1. TiIr₂RhAl₄ in R-3m, rhombohedral: DFT-r2SCAN (remark: not the ground state) ΔEf -0.91 eV/atom
2. NaYSSe in R3m, rhombohedral: r2SCAN+D3(BJ)-ATM ΔEf -2.12 eV/atom
3. ordered MnBr₀.₂₅Cl₀.₂₅I₂.₅ in Imm2, orthorhombic: vdW-DF2 (remark: doubtful: it includes the strain energy of another functional's geometry) ΔEf -0.66 eV/atom
4. C14 Laves phase TaV₂, neutral Ta vacancy, 36-atom cell, Ta-rich: DFT-r2SCAN formation enthalpy 6.48 eV
5. InGa3N3As in Cm, (010) surface, 3.5 Å film: r2SCAN+D4 E_surf 0.52 J/m2
6. FeBi2SnO6 in P21/c: SevenNet-0 (machine-learned potential) lowest zone-center optical phonon frequency (negative if imaginary) 46.86 1/cm
7. ordered Ta₀.₅Nb₀.₅W₂ in P-3m1, trigonal: optPBE-vdW (remark: doubtful: it includes the strain energy of another functional's geometry) ΔEf -0.07 eV/atom
8. Ti₂In₃ in P4/m, tetragonal, vanadium substituting for Ti, 1 in 12: WC density of electronic states g(E) within roughly 0.4 eV on either side of the Fermi level 0.713 states/eV per atom, spin polarization P close to the Fermi level 2.16 %, net spin magnetic moment per cell 0.690 Bohr magnetons, maximum local spin moment 1.063 Bohr magnetons